O(2×1)/Mo(110) with threefold-hollow adsorption at θ_O = 0.5, C atom (bonded to 3 H and C; one of 2 alike) of intact adsorbed ZnEt2, adsorbate coverage of 0.89 per nm² | r2SCAN ΔSCF on r2SCAN+rVV10 geometries (remark: not checked against measurements; at best metastable, as a reacted form is lower) | core-level C 1s binding-energy shift (relative to C bonded to 3 H and C in gaseous ZnEt2, after adding the adsorbate-free surface's work function): -1.44 eV | initial-state part of the C 1s shift (relative to C bonded to 3 H and C in gaseous ZnEt2, after adding the adsorbate-free surface's work function): 0.74 eV | final-state (screening) part of the C 1s shift (relative to C bonded to 3 H and C in gaseous ZnEt2, after adding the adsorbate-free surface's work function): -2.18 eV
chlorine-passivated Si(100)-2×1 surface with a single Cl on every dimer atom, C atom (in CF2; bonded to 2 F, and to 2 Si of the surface) of reacted CF2 (inserted into a surface Si-Si bond), adsorbate coverage of 0.85 per nm² | PBEsol ΔSCF on r2SCAN+rVV10 geometries (remark: not checked against measurements; other products may be lower) | core-level C 1s binding-energy shift (relative to C bonded to 2 F in gaseous CF2): -5.24 eV
Ru(0001), with a quarter layer of O in hcp hollows (2×2), C atom (bonded to 3 H and C; one of 3 alike) of intact adsorbed tBuOH, coverage 0.99 per nm² | PBEsol ΔSCF on r2SCAN+rVV10 geometries (remark: not checked against measurements; the hole is probably overscreened in this small cell) | core-level C 1s binding-energy shift (relative to C bonded to 3 H and C in gaseous tBuOH, after adding the adsorbate-free surface's work function): -0.52 eV
CH3-functionalized a-SiO2 with 4.1 Si-CH3 sites per nm², C atom (in CHF2; bonded to H and 2 F, and to C of the surface) of reacted CF2 (turned into CHF2 (with H from the slab, on C)), adsorbate coverage of 0.69 per nm² | PBEsol ΔSCF on r2SCAN+rVV10 geometries (remark: not checked against measurements; one small patch, and a learned potential made the glass; other products may be lower) | core-level C 1s binding-energy shift (relative to C bonded to 2 F in gaseous CF2): -3.68 eV
TiN(100) (clean surface), C atom (bonded to N and 2 C; 4.2 Å above the adsorbate-free surface's top heavy atom) of intact adsorbed benzotriazole, adsorbate coverage of 0.86 per nm² | PBEsol ΔSCF on r2SCAN+rVV10 geometries (remark: not checked against measurements; the hole is probably overscreened in this small cell; a charge-transfer final state, so the main line may lie higher) | core-level C 1s binding-energy shift (relative to C bonded to N and 2 C in gaseous benzotriazole, 1.36, 1.39 and 1.41 Å from its heavy neighbours, after adding the adsorbate-free surface's work function): -2.45 eV
fluorinated monoclinic HfO2(001) surface with 7.6 bridging F atoms per nm², C atom (in C3H9Si; bonded to 3 H and Si; C-Si 1.87 Å) of reacted SiMe3Cl (split into C3H9Si (on O) and Cl (on Hf)), adsorbate coverage of 0.95 per nm² | HSE06 ΔSCF on r2SCAN+rVV10 geometries (remark: not checked against measurements; one of several forms of this termination; the surface is metastable, as it has a lower form; other products may be lower) | core-level C 1s binding-energy shift (relative to C bonded to 3 H and Si in gaseous SiMe3Cl): -0.46 eV
(0001)-oriented β-Si3N4 with surface concentrations of 6.0 × 10¹⁴ NH2/cm² and 6.0 × 10¹⁴ NH/cm², C atom (in C12H30HfN3; bonded to 2 H, N and C; one of 6 alike) of the adsorbed product of the step N-H* + Hf(NEt2)4 → N-Hf(NEt2)3* + HNEt2, adsorbate coverage of 0.67 per nm² | r2SCAN ΔSCF on r2SCAN+rVV10 geometries (remark: not checked against measurements; the product may have lower forms) | core-level C 1s binding-energy shift (relative to C bonded to 2 H, N and C in gaseous Hf(NEt2)4): -1.20 eV | initial-state part of the C 1s shift (relative to C bonded to 2 H, N and C in gaseous Hf(NEt2)4): -0.39 eV | final-state (screening) part of the C 1s shift (relative to C bonded to 2 H, N and C in gaseous Hf(NEt2)4): -0.81 eV
hydroxylated alpha-phase Al2O3 (0001) with 15.3 × 10¹⁴ bridging OH groups per cm², C atom (bonded to 3 H and Ga; one of 3 alike) of intact adsorbed GaMe3, adsorbate coverage of 0.73 per nm² | HSE06 ΔSCF on r2SCAN+rVV10 geometries (remark: not checked against measurements) | core-level C 1s binding-energy shift (relative to C bonded to 3 H and Ga in gaseous GaMe3): -1.59 eV
bare NiAl(110), C atom (bonded to 2 H, O and C) of intact adsorbed EtOH, coverage 1.08 per nm² | r2SCAN ΔSCF on r2SCAN+rVV10 geometries (remark: not checked against measurements; the hole is probably overscreened in this small cell) | core-level C 1s binding-energy shift (relative to C bonded to 2 H, O and C in gaseous EtOH, after adding the adsorbate-free surface's work function): -0.49 eV | final-state (screening) part of the C 1s shift (relative to C bonded to 2 H, O and C in gaseous EtOH, after adding the adsorbate-free surface's work function): -2.31 eV
adsorbate-free W(110), C atom (bonded to 3 C) of intact adsorbed Ru(EtCp)2, adsorbate coverage of 0.88 per nm² | r2SCAN ΔSCF on r2SCAN+rVV10 geometries (remark: not checked against measurements; partly dissociated, with a bond stretched by over 18%) | core-level C 1s binding-energy shift (relative to C bonded to 3 C and Ru in gaseous Ru(EtCp)2, after adding the adsorbate-free surface's work function): -1.15 eV | initial-state part of the C 1s shift (relative to C bonded to 3 C and Ru in gaseous Ru(EtCp)2, after adding the adsorbate-free surface's work function): 1.89 eV | final-state (screening) part of the C 1s shift (relative to C bonded to 3 C and Ru in gaseous Ru(EtCp)2, after adding the adsorbate-free surface's work function): -3.04 eV
4H-SiC with a nitrided SiO2 dielectric on its polar faces, C atom (bonded to 1 C at 1.65 Å and 3 Si at 1.92 to 1.93 Å; bonded to the added C; 6.3 Å into the 4H-SiC from the interface at the Si face (0001) of 4H-SiC) at C on Si's site (charge 0; 5.8 Å into the 4H-SiC from the interface at the Si face (0001) of 4H-SiC) in a stack | r2SCAN ΔSCF on HSE06 geometries (remark: atoms' shifts narrowly missed their lab check; one small model of the interface) | core-level C 1s binding-energy shift (relative to the mean line inside the 4H-SiC without the defect): 0.64 eV
p(2×2)-O/Ir(111) (0.25 ML, fcc hollow), C atom (bonded to H, 2 C and Ru, and to Ir of the surface) of intact adsorbed RuCp2, adsorbate coverage of 0.98 per nm² | RPBE ΔSCF on r2SCAN+rVV10 geometries (remark: not checked against measurements; partly dissociated, with a bond stretched by over 18%) | core-level C 1s binding-energy shift (relative to C bonded to H, 2 C and Ru in gaseous RuCp2, after adding the adsorbate-free surface's work function): 0.51 eV